Simulation summary

transition-state theory on r²SCAN+rVV10 predicts that tricarbonyl(trimethylenemethane)ruthenium adsorbed on a full inhibitor layer of (dimethylamino)trimethylsilane (bound by SiMe3(NMe2) + H* → SiC3H9* + C2H7N; 2.7 per nm²), less one molecule per cell, on amorphous MoO3 with 4.1 OH per nm² (a model of molybdenum's native oxide) (1.46 nm² cell, gas at 10 Pa) (remark: not checked against measurements; a structure isn't fully relaxed; one patch of a glass that a learned potential made; with estimated vibrations) has a log10 θ_mol,eq (fractional, non-reactive) at 250 °C of -5.8.
RPBE//rev-vdW-DF2 gives Al(CH3CH(CH2)CH3)2* + Ta(CH3)3Cl2* → Al(CH3CH(CH2)CH3)2Cl* + Ta(CH3)3Cl* on the Al-terminated Al3Ta(110) surface (remark: an adsorbed state has a lower form, perhaps behind a barrier; a lower minimum lies just before the saddle; further bonds break past the saddle) an activation energy E_a (reference: reactants adsorbed separately) of 0.32 eV.
ωB97M-V//ωB97X-D3(BJ) gives an intermediate of the gas-phase ligand exchange Al(CH3CH(CH3)O)(CH3)2 + AlH3 → AlH(CH3)2 + AlH2(CH3CH(CH3)O) (2S+1 = 1, both reactant-side and product-side bonds present) (remark: not checked against measurements) an enthalpy change from the free reactants at 298 K of -188.3 kJ/mol.
r²SCAN+rVV10 predicts that Dy:Hf0.5Zr0.5O2 in the antipolar Pbca phase, 12.5 cation% Dy, with compensating V_O on 3.12% of O sites (zero external stress, random alloy modelled by one Hf14Zr14Dy4O62 SQS) (remark: not checked against measurements) has a shortest pseudocubic lattice parameter of 5.064 Å, a middle pseudocubic lattice parameter of 5.128 Å and a longest edge of the pseudocubic cell of 5.261 Å.
binary-encounter-Bethe (BEB) theory on Hartree-Fock orbitals with an ωB97M-V threshold gives gaseous GeH(OH) (name: hydrido(hydroxo)germanium) (remark: not checked against measurements) a maximum of the total ionization cross section σ_ion(E) for electron collisions of 5.68 Å² and an electron energy at which the ionization cross section peaks of 68 eV.
DD-PBE0 on HSE06 geometries gives a Sn_Hf center in monoclinic HfO2 (charge -1, spin 1/2, about C1 symmetry, nucleus: Hf with 7 O at 2.06 to 2.23 Å, 4.0 Å from the atom with the most spin, mean of 2 alike) (remark: this charge is never the stable one) a Voronoi spin population of the atom of 0.010 electrons.
r²SCAN gives an additional H atom in a-MoN (most stable position in a single cell, molybdenum neighbors at 1.84, 1.94 and 2.24 Å) (remark: a learned potential made the glass) a partial charge on hydrogen from Bader analysis of -0.40 e, an approximate partial volume of H of 1.0 Å³ and a maximum atomic displacement in the host (occurring for Mo) of 0.18 Å.
HSE06 on r²SCAN+rVV10 geometries gives a bilayer of MoSSe (S-Mo-Se from the bottom) on WSe2 in AbA CaC stacking (sites lettered from the bottom, anions in capitals, strained to a common lattice) (remark: not checked against measurements) a VB edge position at K relative to E_vac on the upper side of -4.701 eV, a contribution of layer 1 from the bottom to the valence band maximum of 100 %, a contribution of layer 2 from the bottom to the valence band maximum of 0.00 %, a CB edge position (K point) vs. top vacuum level of -3.815 eV, a layer-resolved CBM weight (layer 1, numbered bottom to top) of 0.00 % and a layer-resolved CBM weight (layer 2, numbered bottom to top) of 100 %.
LAK on r²SCAN geometries gives an O atom (bonded to 2 In and 2 Zn; 3.53 Å from the defect) at an O vacancy holding one H (charge +1; as H on metal; the missing O was bonded to 3 In; nearest metals In at 1.9 Å, In at 2.2 Å, In at 2.3 Å, Ga at 2.9 Å and Ga at 3.5 Å) in InGaZnO4 (amorphous, quench rate = 3 K/ps) (remark: such values missed their lab check; a learned potential made the glass; the sign means little, as η is near 1) a ¹⁷O C_Q of 1.05 MHz.
PBE0-D3(BJ)//ωB97X-D3(BJ) predicts that the reaction NbCl5(CO)(g) → NbCl4(CO)(g) + Cl(g) (remark: not checked against measurements) has a BDE at 0 K of 2.82 eV.
harmonic transition-state theory on r²SCAN+rVV10//rev-vdW-DF2 gives Al(CH3CH(CH2)CH3)F2* → Al(CH3CH(CH2)CH3)F* + F* on the Al-terminated Al3Ti(110) surface (remark: the same calculation in rev-vdW-DF2 missed its lab check on barriers) a base-10 logarithm of the forward reaction rate constant in s⁻¹ at 200 °C of 5.7, a base-10 logarithm of the forward reaction rate constant in s⁻¹ at 300 °C of 7.0, a base-10 logarithm of the forward reaction rate constant in s⁻¹ at 400 °C of 7.9, a base-10 logarithm of the per-site reverse rate constant in s⁻¹ at 300 °C and unit coverages of 10.9 and a log₁₀ of the surface reaction probability per collision from the gas phase at 300 °C of 0.0.
PBEsol gives Cu/β-Si3N4(0001) (single adatom, clean surface) (remark: the same calculation in r2SCAN+rVV10 missed its lab check on barriers; the surface is metastable, as it has a lower form) an adatom migration barrier for hopping in the most favourable direction of 0.723 eV.
r²SCAN + T-matrix and Boltzmann transport gives a H_i center in AlSb (defects of charge -1 at 1 × 10²⁰ cm⁻³, no scattering by free electrons or holes) (remark: this method missed its lab check on dopants that give free carriers; the defect's scattering is probably a little low) a mean defect scattering rate of 0.5 THz phonons of 0.046 ns⁻¹, a mean defect scattering rate of 1 THz phonons of 0.91 ns⁻¹, a mean defect scattering rate of 1.5 THz phonons of 19 ns⁻¹, a mean defect scattering rate of 2 THz phonons of 51 ns⁻¹ and a mean defect scattering rate of 3 THz phonons of 55 ns⁻¹.
r²SCAN+rVV10 predicts that a free-standing wurtzite (P6_3mc) GaN(0001) slab with 4 cation layers ((2×2) surface cell of 35 Å², F⁻ added to the positive face and H⁺ to the negative face, 3 of each) (remark: not checked against measurements) has a surface energy per unit area (mean of both faces, relative to the crystal and free HF at 0 K) of 0.25 J/m^2 and a ΔE vs. bulk WZ (P63mc) + free HF at 0 K of 68.2 meV per cation.
r²SCAN ΔSCF on r²SCAN+rVV10 geometries gives a B atom (in BCl2; bonded to 2 Cl, and to Si of the surface) of reacted BCl3 (split into BCl2 (on Si) and Cl (on Si)) on bare Si(100), with buckled dimers (p(2×2)) (coverage 0.85 per nm²) (remark: not checked against measurements; other products may be lower) an initial-state term of ΔE_B(B 1s) relative to B attached to 3 Cl in BCl3 gas of -0.97 eV.
LAK + Boltzmann transport with a constant mean free path gives LaFe4P12 (Im-3) (r2SCAN-optimized geometry) (remark: the same calculation in r2SCAN missed its lab check) an apparent carrier conc. n_Hall at 295 K (from magnitude of avg. R_H) of 0.716 ×10²² cm⁻³ and a Hall mobility at 295 K normalized to a 1 nm mean free path of 2.38 cm²/(V s).
r²SCAN+rVV10 gives one Si atom on free-standing graphene with a divacancy (at the top of the permeation barrier) a distance d from the membrane midplane of 1.58 Å, a net atomic charge of Si from Bader analysis of 1.35 e, a magnetic moment in the PAW sphere of Si of 0.00 μB, a shortest distance between the guest Si and the C atoms of the sheet of 1.95 Å, a maximum atomic displacement Δr_max within the membrane of 0.31 Å and an energy cost of deforming the sheet of 2.06 eV.
r²SCAN + defect scattering theory predicts that a Mg_Cu center in CuAl2 (I4/mcm) (remark: not checked against measurements) has a direction-averaged residual resistivity per atomic percent in the dilute limit of 2.12 μΩ cm per at.%, an a-axis residual resistivity per atomic percent in the dilute limit of 2.22 μΩ cm per at.% and a c-axis residual resistivity per atomic percent in the dilute limit of 1.92 μΩ cm per at.%.
r²SCAN-D4//ωB97X-D3(BJ) gives the gas-phase dissociative electron attachment e⁻ + SnF4(AsH3) → SnF3(AsH3) + F⁻ (remark: not checked against measurements) a 0 K thermochemical threshold energy of 1.29 eV.
LAK on r²SCAN geometries predicts that an In atom (neighbours O at 2.06, 2.14, 2.24, 2.27, 2.34 and 2.46 Å; nearest metal Ga at 2.97 Å; 6.35 Å from the defect) at an O vacancy holding one H (charge 0; as H on metal; the missing O was bonded to 2 Ga and 1 Zn; nearest metals Ga at 1.7 Å, Zn at 2.0 Å, Ga at 2.8 Å, Ga at 3.3 Å and Ga at 3.3 Å) in amorphous InGaZnO_x (In/Ga/Zn molar ratio 1/3/2) (remark: a learned potential made the glass; it may ionize in a larger cell; this form is never the stable one in HSE06) has a s-orbital spin population in the atom's PAW sphere of 0.002 electrons, a p-projected spin density integrated over the atomic PAW sphere of 0.000 electrons and a d-orbital spin population in the atom's PAW sphere of 0.000 electrons.
HSE06 on r²SCAN+rVV10 geometries gives the tetragonal (P42/nmc) phase of Hf0.5Zr0.5O2 doped with Sr on 3.12% of cation sites, with 1.56% of the O sites vacant for charge compensation (zero external stress, random alloy modelled by one Zr16Hf15SrO63 SQS) (remark: not checked against measurements; the tetragonal cell is distorted, and is tetragonal only on average) a highest occupied level relative to that of the polar Pca2_1 phase, aligned at the anions of -0.02 eV and a CBM relative to the polar Pca21 phase's CBM, anion-aligned of 0.46 eV.
r²SCAN+rVV10 gives a full inhibitor layer of FC6H4NH2 (bound by FC6H4NH2 → C6H5NF* + H*, opening a bond of the surface) on methylated amorphous SiO2 (a model of SiOCH), with 2.8 Si-CH3 and 1.4 OH per nm² (1.45 nm² cell, 3.4 molecules per nm²) (remark: this method missed its lab check on layers' densities and losses; one patch of a glass that a learned potential made; the slab may have a lower form; this layer may not form) a mean reaction energy, ΔE_rxn, per molecule of -0.51 eV and a reaction energy of putting back the most weakly held molecule of -0.31 eV.
rev-vdW-DF2//r²SCAN+rVV10 predicts that the reaction [C2H3O2]* + MoO2Cl2 → Cl* + [C2H3O2]MoO2Cl* at a full inhibitor layer of acetic acid (bound by AcOH → C2H3O2* + ½ H2; 6.8 per nm²) on clean Co(0001) surface (slab cell with a surface area of 1.47 nm²) (remark: not checked against measurements) has a reaction energy with the products still adsorbed, referenced to the separated reactants of -0.13 eV.
ωB97M-V//r²SCAN+rVV10 predicts that NO adsorbed on bare AlN(10-10) (coverage 1.08 per nm², intact) (remark: not checked against measurements) has an adsorption energy (negative if bound) of -1.36 eV.
HSE06 on r²SCAN geometries gives an O atom (bonded to 4 In; 2.96 Å from the defect) at interstitial H (charge +1; as a hydroxyl; nearest metals In at 2.7 Å, In at 2.7 Å, In at 2.9 Å, Ga at 2.9 Å and In at 3.0 Å) in amorphous In-Ga oxide (In:Ga = 1:1) (remark: such values missed their lab check; a learned potential made the glass) a ¹⁷O C_Q of 1.52 MHz.
r²SCAN-D4//ωB97X-D3(BJ) predicts that the gas-phase dissociative electron attachment e⁻ + GaF3(OMe2) → GaF3⁻ + Me2O (remark: not checked against measurements) has a 0 K thermochemical threshold energy of -0.63 eV.
RPBE gives Mn substituting for Si at the coincidence interface of C54 TiSi2(001) with Si-terminated 3C-SiC(111) (area per solute 0.59 nm², commensurate at 3:7 surface cells, twist angle of 10.7°, in-plane strains of 1.6% and 1% in SiC, lattice axes labelled a < b < c) (remark: the same calculation in r2SCAN missed its lab check; an idealized interface, with no sites tried inside the SiC) a solute-induced change in the work of separation per solute atom in the Rice-Wang model, solute on the TiSi2 side after fracture (negative = embrittling) of 0.49 eV.
HSE06 on r²SCAN geometries predicts that an O atom (bonded to 1 In and 2 Ga at 1.85 to 2.17 Å) in amorphous In-Ga-O with In:Ga = 1:2 (quenched structure 2, no defects) (remark: such values missed their lab check; a learned potential made the glass) has a ¹⁷O C_Q of 5.23 MHz.
r²SCAN+rVV10 on rev-vdW-DF2 geometries predicts that an ordered monolayer of the carboxylic acid C13H23F3O2 (R-COOH → RCOO* + ½ H2, R = 12,12,12-trifluorododecyl) on bare Ru(0001) (3.17 molecules per nm², 1 per cell) (remark: not checked against measurements) has a reaction energy per molecule relative to the uncoated surface and gas-phase molecules (negative = favorable) of -2.45 eV and a WF of the uncoated surface of 5.17 eV.
PBEsol predicts that Hf0.5Zr0.5O2:(Gd,F) in the polar Pca2₁ phase, 3.12% cation-site Gd and 1.56% anion-site F (σ = 0, Zr16Hf15GdO63F SQS (one configuration), homogeneous P reversal through P4_2/nmc) (remark: not checked against measurements) has a polarisation switching barrier of 56.3 meV per formula unit, a relative energy of the reversed state (initial state = 0, dopants not redistributed) of 3.6 meV per formula unit and a spontaneous polarisation along c, taken as half the switched charge of 52.5 μC cm⁻².
r²SCAN predicts that Cu migration by the vacancy mechanism in TiTaN2 (I41/amd) (an ordered alloy, on N's site, paired with a vacancy of N) (remark: not checked against measurements) has an impurity–vacancy binding energy (positive if attractive) of 0.28 eV.
binary-encounter-Bethe (BEB) theory on Hartree-Fock orbitals with an ωB97M-V threshold gives gaseous C2H5 (name: ethyl radical) (remark: not checked against measurements) an electron-impact total ionization cross section (TICS) at 70 eV of 5.76 Å², an electron-impact total ionization cross section (TICS) at 100 eV of 5.59 Å², an electron-impact total ionization cross section (TICS) at 200 eV of 4.39 Å², an electron-impact total ionization cross section (TICS) at 500 eV of 2.55 Å² and an electron-impact total ionization cross section (TICS) at 1000 eV of 1.54 Å².